Q: What does ωB97M-V//ωB97X-D3(BJ) give for SiH(CH3)3 + H2 → SiH2(CH3)2 + CH4 (gas-phase protonolysis)?
A: The enthalpy of reaction at 298 K is -11.9 kJ/mol, the reaction Gibbs free energy (T = 100 °C, p = 1 bar) is -20.1 kJ/mol, the reaction Gibbs free energy (T = 200 °C, p = 1 bar) is -21.7 kJ/mol, the reaction Gibbs free energy (T = 300 °C, p = 1 bar) is -22.9 kJ/mol and the reaction Gibbs free energy (T = 400 °C, p = 1 bar) is -23.7 kJ/mol.

Q: What does ωB97M-V//ωB97X-D3(BJ) give for the gas-phase activation of PH3 by Rh(Me-amd)(CO) to give the oxidative addition product RhH(Me-amd)(PH2)(CO) (Me-amd: N,N'-dimethylacetamidinate) (remark: this method missed its lab check on transition metals' reaction enthalpies; the bond is only partly broken in the product)?
A: The enthalpy of reaction at 298 K is -119.7 kJ/mol, the reaction Gibbs free energy (T = 100 °C, p = 1 bar) is -60.6 kJ/mol, the reaction Gibbs free energy (T = 200 °C, p = 1 bar) is -44.5 kJ/mol, the reaction Gibbs free energy (T = 300 °C, p = 1 bar) is -28.6 kJ/mol and the reaction Gibbs free energy (T = 400 °C, p = 1 bar) is -12.9 kJ/mol.

Q: What does r2SCAN-D4//ωB97X-D3(BJ) give for the gas-phase protolysis Ti(OH)2Br2 + H2O → Ti(OH)3Br + HBr (remark: the same calculation in ωB97M-V missed its lab check on transition metals' reaction enthalpies)?
A: The enthalpy of reaction at 298 K is 21.7 kJ/mol.

Task: estimate the PBE0-D3(BJ)//ωB97X-D3(BJ) result for the gas-phase formation of CrH(O)2Cl and SiCl(CH3)3 from CrO2Cl2 and SiH(CH3)3 via ligand exchange (remark: not checked against measurements; a species has a lower, rearranged form).
Answer: enthalpy of reaction at 298 K -23.7 kJ/mol

Q: What does PW6B95-D3(BJ)//ωB97X-D3(BJ) give for the gas-phase formation of AlH2F and SiH3F from AlHF2 and SiH4 via ligand exchange (remark: not checked against measurements)?
A: The enthalpy of reaction at 298 K is 61.4 kJ/mol.

Task: estimate the PBE0-D3(BJ)//ωB97X-D3(BJ) result for the gas-phase ligand exchange Sc(Me-amd)Cp2 + SiH3N(CH3)2 → Sc(N(CH3)2)Cp2 + SiH3N(C(CH3)(NCH3))(CH3) (Me-amd: N,N'-dimethylacetamidinate) (remark: not checked against measurements).
Answer: enthalpy of reaction at 298 K 110.2 kJ/mol

Task: estimate the r2SCAN-D4//ωB97X-D3(BJ) result for SiHI2OCH3 + CH3OH → SiI2(OCH3)2 + H2 (gas-phase protonolysis).
Answer: enthalpy of reaction at 298 K -110.2 kJ/mol

Task: estimate the PBE0-D3(BJ)//ωB97X-D3(BJ) result for the gas-phase oxidative addition Ru(cod)(CO)2 + H2O → RuH(cod)(OH)(CO)2 (cod: 1,5-cyclooctadiene) (remark: the same calculation in ωB97M-V missed its lab check on transition metals' reaction enthalpies).
Answer: enthalpy of reaction at 298 K -10.3 kJ/mol

Q: What does CCSD(T)//ωB97X-D3(BJ) give for the protolysis of Rh(C4H6)Cp with HCl in the gas phase, yielding Rh(CH2CHCHCH2)Cl + CpH (remark: the same calculation in ωB97M-V missed its lab check on transition metals' reaction enthalpies)?
A: The enthalpy of reaction at 298 K is 108.5 kJ/mol.

Q: What does PBE0-D3(BJ)//ωB97X-D3(BJ) give for the gas-phase formation of SiH2ISiHCl2 and HI from SiH2I2 and SiH2Cl2 by silylation (remark: not checked against measurements)?
A: The enthalpy of reaction at 298 K is 68.4 kJ/mol.

Task: estimate the ωB97M-V//ωB97X-D3(BJ) result for the gas-phase protonolysis of (MeCp)Rh(chd) by CH3CH2OH, giving Rh(CH3CH2O)(chd) and MeCpH (MeCpH: 1-methylcyclopentadiene, chd: 1,3-cyclohexadiene) (remark: this method missed its lab check on transition metals' reaction enthalpies).
Answer: enthalpy of reaction at 298 K 175.6 kJ/mol, reaction Gibbs free energy (T = 100 °C, p = 1 bar) 168.2 kJ/mol, reaction Gibbs free energy (T = 200 °C, p = 1 bar) 166.6 kJ/mol, reaction Gibbs free energy (T = 300 °C, p = 1 bar) 165.2 kJ/mol and reaction Gibbs free energy (T = 400 °C, p = 1 bar) 163.8 kJ/mol

Q: What does r2SCAN-D4//ωB97X-D3(BJ) give for the gas-phase formation of Re(CH3)Cl4 and Al(CH3)2Cl from ReCl5 and Al(CH3)3 via ligand exchange (remark: not checked against measurements; strong spin-orbit coupling is left out)?
A: The enthalpy of reaction at 298 K is -108.5 kJ/mol.

Q: What does PW6B95-D3(BJ)//ωB97X-D3(BJ) give for the gas-phase protolysis Al(CH3)2Cl + HN(CH3)2 → Al(N(CH3)2)(CH3)Cl + CH4?
A: The enthalpy of reaction at 298 K is -96.3 kJ/mol.

Q: What does r2SCAN-D4//ωB97X-D3(BJ) give for the gas-phase reaction Rh(hfac)(CO)2 + SiH2Cl2 → Rh(SiH2Cl)(hfac)Cl(CO)2 (hfac: hexafluoroacetylacetonate) (remark: the same calculation in ωB97M-V missed its lab check on transition metals' reaction enthalpies; a species has a lower, rearranged form)?
A: The enthalpy of reaction at 298 K is 33.6 kJ/mol.

Q: What does PBE0-D3(BJ)//ωB97X-D3(BJ) give for the vapor-phase ligand redistribution TaI5 + Al(N(CH3)2)3 → Ta(N(CH3)2)I4 + Al(N(CH3)2)2I (remark: not checked against measurements)?
A: The enthalpy of reaction at 298 K is -82.5 kJ/mol.

Task: estimate the r2SCAN-D4//ωB97X-D3(BJ) result for the gas-phase protolysis SnCl4 + H2O2 → Sn(OOH)Cl3 + HCl.
Answer: enthalpy of reaction at 298 K 50.2 kJ/mol

Task: estimate the PBE0-D3(BJ)//ωB97X-D3(BJ) result for the gas-phase reaction Hf(CH3O)(MeCp)2(CH3) + cyclo[CH2SiH2CH2SiH2] → Hf(CH2SiH2CH2SiH2OCH3)(MeCp)2(CH3) (second reactant: a molecular model of a carbosilane ring of two Si; surface modeled: a low-k organosilicate) (remark: not checked against measurements).
Answer: enthalpy of reaction at 298 K -44.5 kJ/mol

Q: What does r2SCAN-D4//ωB97X-D3(BJ) give for the gas-phase protolysis HfH2F2 + H2 → HfH3F + HF (remark: the same calculation in ωB97M-V missed its lab check on transition metals' reaction enthalpies)?
A: The enthalpy of reaction at 298 K is 243.8 kJ/mol.

Q: What does PW6B95-D3(BJ)//ωB97X-D3(BJ) give for the gas-phase ligand exchange Cu(P(CH3)3)Cp + AlCl3 → Cu(P(CH3)3)Cl + AlCpCl2 (remark: not checked against measurements)?
A: The enthalpy of reaction at 298 K is -5.3 kJ/mol.

Q: What does PW6B95-D3(BJ)//ωB97X-D3(BJ) give for the gas-phase abstraction Cu(P(CH3)3)(acac) + H → Cu(CH3C(O)CHC(CH2)O)(P(CH3)3) + H2 (acac: acetylacetonate) (remark: the same calculation in ωB97M-V missed its lab check on transition metals' reaction enthalpies)?
A: The enthalpy of reaction at 298 K is -42.7 kJ/mol.

Q: What does PW6B95-D3(BJ)//ωB97X-D3(BJ) give for the gas-phase formation of SiH2Br2 and AlH2Br from SiHBr3 and AlH3 via ligand exchange (remark: not checked against measurements)?
A: The enthalpy of reaction at 298 K is -75.9 kJ/mol.

Q: What does r2SCAN-D4//ωB97X-D3(BJ) give for the gas-phase formation of Hf(CH3)3F and Al(CH3)2F from Hf(CH3)2F2 and Al(CH3)3 via ligand exchange (remark: not checked against measurements)?
A: The enthalpy of reaction at 298 K is 35.5 kJ/mol.

Q: What does PW6B95-D3(BJ)//ωB97X-D3(BJ) give for the gas-phase abstraction Rh(EtCp)(chd) + CH3 → Rh(cyclo[C(CH2CH2)CHCHCHCH])(chd) + CH4 (chd: 1,3-cyclohexadiene) (remark: the same calculation in ωB97M-V missed its lab check on transition metals' reaction enthalpies)?
A: The enthalpy of reaction at 298 K is -20.4 kJ/mol.

Task: estimate the r2SCAN-D4//ωB97X-D3(BJ) result for the gas-phase reaction of CoCl2 with Si2H6 giving the oxidative-addition product Co(SiH3)2Cl2 (remark: the same calculation in ωB97M-V missed its lab check on transition metals' reaction enthalpies; a species has a lower, rearranged form; the bond is only partly broken in the product; a species is a high-lying doublet, not what would really form).
Answer: enthalpy of reaction at 298 K -11.2 kJ/mol